First-principles data

[r2SCAN with half a core hole] amorphous InGaZnO_x (In/Ga/Zn molar ratio 1/3/2), O atom (of a hydroxyl; neighbours Ga at 2.05 Å (which has 5 O), In at 2.28 Å (5 O), In at 2.34 Å (6 O); H at 0.991 Å; 0.99 Å from the defect) at interstitial H (charge +1; as a hydroxyl; nearest metals Ga at 2.4 Å, Zn at 2.6 Å, In at 2.6 Å, Ga at 2.7 Å and Zn at 2.9 Å), broadening width 1 eV, energies corrected to reproduce the experimental peak in ZnO (remark: not checked against measurements; a learned potential made the glass): peak cross-section of the O K-edge absorption (1st of 4 peaks) = 0.84 Mb, peak cross-section of the O K-edge absorption (2nd of 4 peaks) = 1.36 Mb, peak cross-section of the O K-edge absorption (3rd of 4 peaks) = 1.08 Mb, peak cross-section of the O K-edge absorption (4th of 4 peaks) = 0.90 Mb
[hybrid DFT (HSE06)] rutile MgF2 (P42/mnm), Zr on Mg's site: highest stable charge = 2 e, lowest stable charge = 0.00 e
[HSE06-D3//r2SCAN+rVV10] Pt(MeCp)Me3 adsorbed on bare β-Ga2O3(010), intact molecule, surface coverage 0.73 nm^-2 (remark: not checked against measurements; partly dissociated, with a bond stretched by over 18%; the surface is metastable, as it has a lower form): adsorption energy (negative if bound) = -1.67 eV
[ωB97M-V/SMD//B3LYP-D4] fourth transition state in the aqueous cleavage of the Si-N bond of Si(NHSiH3)2(OH)-NHSiH3 (a cluster model of silicon nitride) by water (helped by H3PO4), 3 further explicit waters, etchant at 1 mol/L, associative path; at this point: 2 H transfers: Si-N Wiberg bond order (bond to the leaving group) = 0.42, intrinsic atomic orbital charge on the central Si = 1.73 e, intrinsic atomic orbital charge on the leaving N = -0.92 e
[r2SCAN+rVV10] SF6 on OH/H-terminated Si(100)-(2×1), one of each per dimer, with the OH groups all on one side of the dimer row, intact molecule, surface coverage 0.85 nm^-2 (remark: at best metastable, as a reacted form is lower in r2SCAN+rVV10): shortest nonbonded distance from adsorbate F to surface H = 2.24 Å, largest change in S-F bond length on adsorption = 0.010 Å
[scalar-relativistic PBE0] isolated Cl⁰–Rh⁰ atom pair, lowest electronic state found, relative to the separated-atom limit (remark: not checked against measurements): interaction energy (1.2 Å apart) = 38.93 eV, interaction energy (1.3 Å apart) = 23.47 eV, interaction energy (1.4 Å apart) = 13.56 eV, interaction energy (1.5 Å apart) = 7.135 eV, interaction energy (1.6 Å apart) = 2.973 eV, interaction energy (1.8 Å apart) = -1.361 eV
[ωB97M-V/C-PCM//B3LYP-D4] aqueous-phase Si–O bond scission in the SiO2 cluster model SiF3-OSiH3 by HF in the presence of HCl, 3 additional explicit water molecules, 1 M preassociated etchant, associative pathway (remark: this method missed its lab check): Gibbs energy of the product complex relative to the separated reactants (25 °C) = 34.4 kJ/mol
[ωB97M-V//ωB97X-D3(BJ)] intermediate of the gas-phase ligand exchange Ru(dmpd)2 + AlH3 → RuH(dmpd) + AlH2(dmpd), singlet, with both the old and the new bonds; dmpd: 2,4-dimethylpentadienyl (remark: not checked against measurements): enthalpy at 298 K relative to the separated reactants = -94.2 kJ/mol
[transition-state theory on ωB97M-V//r2SCAN+rVV10] amorphous Al2O3 with 7.2 OH/nm², reaction O-H* + Hf(NMe2)4 → O-Hf(NMe2)3* + HNMe2 (Hf(NMe2)4 = tetrakis(dimethylamido)hafnium) at a full inhibitor layer of aniline (bound by aniline + OH* → C6H6N* + H2O; 4.5 per nm²), 1.11 nm² periodic slab, gas held at 10 Pa (remark: not checked against measurements; from a constrained structure, not a true saddle; one patch of a glass that a learned potential made; the final products' energy is unknown; the slab has a lower form; with estimated vibrations): log10 of the net rate per site in s⁻¹, ignoring competing reactions (150 °C) = -113.2, log10 of the net rate per site in s⁻¹, ignoring competing reactions (250 °C) = -92.6, log10 of the net rate per site in s⁻¹, ignoring competing reactions (350 °C) = -78.6
[HISS] Mg_In defect near the interface between amorphous HfO2 and the amorphous In3GaZn2O8 beneath it, at a depth of 3.2 Å in amorphous In3GaZn2O8 from interface 1 (remark: one site in one model; a metastable level in HSE06; the same calculation in HSE06 missed its lab check): transition level above valence band of amorphous In3GaZn2O8 (+1/0) = 2.05 eV, transition level above valence band of amorphous In3GaZn2O8 (0/-1) = 1.11 eV
[rev-vdW-DF2] Zn adatom layer on the (110) face of molybdenum, simulation cell of 1.12 nm² in the surface plane (remark: lies above a mixture of thinner and denser layers in rev-vdW-DF2): work function (2.7 per nm²) = 4.53 eV, mean Bader charge per adsorbate (2.7 per nm²) = -0.09 e, work function (5.3 per nm²) = 4.42 eV, mean Bader charge per adsorbate (5.3 per nm²) = -0.09 e, work function (8.0 per nm²) = 4.38 eV, mean Bader charge per adsorbate (8.0 per nm²) = -0.09 e
[DD-r2SCAN] monoclinic HfO2 (P21/c), hafnium self-interstitial (Hf_i), net spin moment: 0 μB for charge +4, 1 μB for charge +3 (remark: an unsure charge correction; the host also self-traps holes; such values missed their lab check): vertical emission energy if radiative (hole capture at charge +3) = 2.81 eV, vertical photoionization energy (hole release from charge +4) = 4.58 eV
[ωB97M-V/SMD//B3LYP-D4 with no outer waters] [Pd(OH)4(H2O)2] in water, geometry: octahedral, multiplicity: 1: lowest Wiberg bond order from Pd to hydroxide = 0.45, highest Wiberg bond order from Pd to hydroxide = 0.61, lowest Wiberg bond order from Pd to water = 0.21, highest Wiberg bond order from Pd to water = 0.22
[RPBE//rev-vdW-DF2] adsorbed CH3NC(CH3)NCH on Al/Ni-terminated NiAl(110) (remark: the same calculation in rev-vdW-DF2 missed its lab check): formation energy (against CH4(g), NH3(g) and H2(g)) = 6.34 eV
[DFT (r2SCAN)] amorphous InGaZnO_x (In/Ga/Zn molar ratio 1/3/6), Zn atom (bonded to 4 O at 1.93 to 2.24 Å), no defects, quench #1 (remark: such values missed their lab check; a learned potential made the glass): quadrupole coupling C_Q of ⁶⁷Zn = 36.3 MHz, field-gradient asymmetry η = 0.34
[r2SCAN+rVV10] m-Hf0.5Zr0.5O2 (001) slab in vacuum (P21/c, 6 cation layers), Hf and Zr occupying alternate planes, +1.5% equibiaxial strain, adsorbate-free (remark: not checked against measurements): effective coordination number in cation layer 1 (counted from the face with the higher vacuum level) = 4.9, effective coordination number in cation layer 2 (counted from the face with the higher vacuum level) = 6.3, effective coordination number in cation layer 3 (counted from the face with the higher vacuum level) = 6.6, effective coordination number in cation layer 4 (counted from the face with the higher vacuum level) = 6.6, effective coordination number in cation layer 5 (counted from the face with the higher vacuum level) = 6.3, effective coordination number in cation layer 6 (counted from the face with the higher vacuum level) = 4.9